| Compound | Symmetry | Case | Theory | Remark | Result |
|---|---|---|---|---|---|
| Hf2N2Se(11-20) surface | P63/mmc, #194 | 7.2 Å thin film | r2SCAN | - | surface energy per unit area 1.4 J/m^2 |
| Hf3Zr3AuSb2 | P31m, #157 | point defect Bi_{Sb}, 1/6 substitution | HSE06 | - | energy of substitution 1.0 eV |
| MgCd3STe3 | R3m, #160 | - | r2SCAN | - | calculated smallest direct gap 0.943 eV |
| Cd5S2SeTe2 | Cm, #8 | - | PBEsol | - | E_form -0.5 eV/atom |
| RuCuAl3(110) surface | I4mm, #107 | 6.6 Å thin film | r2SCAN | - | surface energy per unit area 1.4 J/m^2 |
| ScPtNiGa | P-6m2 | (11-20) surface, 10.4 Å film | MACE-MPA-0 (machine-learned potential) | - | surface energy per unit area 1.4 J/m^2 |
| MoSiC2 | P1, #1 | neutral point defect V_{Si} (site 1 of 3), 24-atom cell, chemical potentials of the pure elements | r2SCAN | - | formation enthalpy 4.9 eV |
| CaLaAgTe3(010) surface | P21/m, #11 | 10.8 Å thin film | TASK | - | valence band maximum below the vacuum level 4.8 eV |
| CuCrGeS4 | C2/m, #12 | neutral point defect S_{Ge}, 28-atom cell, chemical potentials of the pure elements | SCAN+rVV10 | doubtful: it includes the strain energy of another functional's geometry | formation enthalpy 2.4 eV |
| HgSbAs | R3m, #160 | - | PBEsol | - | elastic tensor component C13 16.46 GPa; elastic tensor component C33 33.22 GPa; elastic tensor component C44 12.03 GPa; Hill-averaged Poisson ratio 0.297; longitudinal acoustic velocity (polycrystalline average) 2.341 km s⁻¹; transverse wave speed cT in a polycrystalline solid 1.258 km s⁻¹ |
| TiNiCu2 | P4/nmm, #129 | - | TM | doubtful: it includes the strain energy of another functional's geometry | E_form -0.2 eV/atom |
| Rb2VF4 | I4/mmm, #139 | neutral point defect Vac_{F} (next to 2 V), 28-atom host supercell | PBEsol | - | net spin magnetic moment per cell 0.904 μB; maximum site-projected spin moment 2.423 μB |
| CaYS2 | P63/mmc, #194 | - | r2SCAN | - | electronic density of states near the Fermi level (within about 0.2 eV) 0.339 states/eV per atom |
| gittinsite (CaZrSi2O7) | - | point defect Al_{Si}, 1/6 substitution | HSE06 | - | calculated largest spacing between adjacent energy levels near the Fermi level 4.739 eV; calculated E_LUMO − E_HOMO 1.772 eV; net spin magnetic moment per cell 1 μB; maximum site-projected spin moment 0.670 μB |
| PdAu4Al(010) surface | Amm2, #38 | 6.0 Å thin film | r2SCAN | doubtful: it includes the strain energy of another functional's geometry | surface energy per unit area 1.2 J/m^2 |
| KYO2(11-20) surface | P63/mmc, #194 | 8.6 Å thin film | r2SCAN+D3(BJ) | - | CBM depth below vacuum 0.8 eV |